Simulation summary

According to r²SCAN, V2MoPt (P4/mmm) has an interband ε_2 at 3 eV of 28 and an interband ε_2 at 5 eV of 10.